HSE06 predicts that PdPt3Si4 [P-1] (-3% uniaxial strain along [100]) has a density of states N(E) averaged over approximately EF ± 0.4 eV of 0.197 states/eV per atom, a strain energy of 9.546 meV atom⁻¹ and an axial stress under uniaxial loading (tensile positive) of -6.857 GPa.

TM predicts that SrCa5Pt3Li3 [Cm] (at 1 GPa) (remark: doubtful: the average over energy may be far from the value at the Fermi level itself, and can even change the other way) has a density of states N(E) averaged over approximately EF ± 0.4 eV of 0.548 states/eV per atom.

SCAN+rVV10 predicts that La3Rh4Ge4 [Immm] (+3% biaxial strain in the (001) plane) has a density of states N(E) averaged over approximately EF ± 0.4 eV of 0.614 states/eV per atom.

PBEsol predicts that ZrTi2SnS8 [C2/m] has a density of states N(E) averaged over approximately EF ± 0.4 eV of 0.214 states/eV per atom.

In experiments on UPd2Si2 (I4/mmm), the ordered moment is 1.9 μB (ThCr2Si2 type, for U, 8 K, elastic neutron scattering). r2SCAN gives UPd2Si2 [I4/mmm] a density of states N(E) averaged over approximately EF ± 0.4 eV of 0.898 states/eV per atom and a maximum local spin moment of 2.316 μB.

vdW-DF-cx gives SnMo3Se6Te2 [P3m1] (at 4.5 GPa) a density of states N(E) averaged over approximately EF ± 0.4 eV of 0.606 states/eV per atom.

r2SCAN gives Cr4InGa [P4/nmm] (remark: doubtful: the cells may be in different spin or electronic states, so their differences needn't come from the stated change) a density of states N(E) averaged over approximately EF ± 0.4 eV of 0.500 states/eV per atom.

PBEsol gives Ba2Ni3P3 [Immm] a density of states N(E) averaged over approximately EF ± 0.4 eV of 0.703 states/eV per atom and a spin polarization near the Fermi level of -2.37 %.